Calculated properties

Q: What does r2SCAN+rVV10//rev-vdW-DF2 give for the dissociation step RuCl2(CO)3(ad) → RuCl2(CO)2(ad) + CO(ad) on Ru(0001) precovered with 7.9 × 10¹⁴ CO/cm² (surface cell area 1.02 nm²) (remark: the same calculation in rev-vdW-DF2 missed its lab check on clean surfaces' barriers)?
A: The barrier height from the adsorbed reactant to the transition state is 0.39 eV, the transition-state energy relative to the gas-phase reactant is -2.82 eV and the coverage-induced shift of the transition-state energy from its clean-surface value, both relative to the gas phase is 2.40 eV.

Task: estimate the rev-vdW-DF2 result for the decomposition of surface-bound Si2H6 to surface-bound SiH3SiH2 and H on Mo(321) with 7.2 coadsorbed Cl atoms per nm² (surface cell area 1.11 nm²) (remark: this method missed its lab check on clean surfaces' barriers; the layer rearranges into a higher form than its reference, and a lower one may exist; an adsorbed state may be short-lived; it may split as it lands).
Answer: barrier height from the adsorbed reactant to the transition state 0.13 eV